DFT results

formula, case, method, remark, "E_removal (easiest site found, any ligands from the surface) [eV]"
"Ge(100)-(2×1) with one OH and one H on each dimer, all OH on the same side of the dimer row, after replacing 3.1 OH per nm² by F", "removal of one surface atom as GeF2(g), 1.28 nm² cell", RPBE//r2SCAN+rVV10, not checked against measurements; an upper bound, 2.58
"H-passivated 4H-SiC(000-1), one H per surface C, after H→Br exchange of 12.2 atoms per nm²", "removal of one surface atom as CBr4(g), 0.98 nm² cell", r2SCAN+rVV10, "not checked against measurements; a rebuilt layer, which a real surface needn't reach; an upper bound; on the hexagonally stacked one of this polytype's two terraces", 4.13